Simulation summary

Within r2SCAN+rVV10, monoclinic P21/c ZrO₂ with 6.25% cation-site Fe doping and 1.56% of O sites vacant for charge compensation (stress-free, one quasi-random Zr30Fe2O63 cell) is found to have a Bader charge of Fe (average) of 1.86 e, a Bader charge of Zr (average) of 2.68 e and a Bader charge of O (average) of -1.34 e.